Calculated properties

Compound  Space group  Case  Theory  Remark  Net spin moment of the cell [μB]  Largest spin moment on one atom [μB]
trigonal In2GaAl3Sb6  P3m1, trigonal  neutral In vacancy (site 1 of 2), periodic cell with 36 atoms  B1WC  doubtful  0.002  0.021